{"compound": "amorphous InGaZnO4", "system": "O atom (bonded to 1 Ga and 3 Zn; 2.94 Å from the defect) at an O vacancy holding one H (charge -1; as H on metal; the missing O was bonded to 1 In, 1 Ga and 1 Zn; nearest metals In at 1.6 Å, Ga at 1.7 Å, Zn at 2.5 Å, Zn at 2.7 Å and Ga at 3.7 Å)", "method": "r²SCAN", "remark": "such values missed their lab check; a learned potential made the glass; metals trap two of the electrons, and in HSE06 such forms are almost never as stable as charge +1", "¹⁷O quadrupolar coupling constant C_Q [MHz]": -2.15, "asymmetry parameter of the nuclear quadrupole interaction": 0.06}